Calculations on CsRbHfCl2I4 (Cm) with LDA yield a hole mass (harmonic mean over directions) of 1.242 m_e and an energy of mixing from Rb2HfCl2I4 and Cs2HfCl2I4 in the C2/m structure of 1.776 meV/atom.
With PET-OMat-S (machine-learned potential), we obtain for ordered Cd0.25Zn0.75Se0.75Te0.25 (Pmm2) (+2.4% [010] uniaxial strain) an energy relative to the unstrained cell of 2.797 meV/atom and a uniaxial stress, positive in tension of 1.404 GPa.
With PBEsol, we obtain for TiTa3V2N6 (R32) a density of states within about 0.4 eV of the Fermi level of 0.352 states/eV per atom, a shear modulus (Hill average) of 206.5 GPa, a Young's modulus (Hill average) of 514.8 GPa, an elastic constant C11 of 630.7 GPa, an elastic constant C12 of 202.6 GPa and an elastic constant C13 of 172.0 GPa.
With WC, we obtain for Na2AlI3 (Immm) a volume of 33.6 Å³ per atom.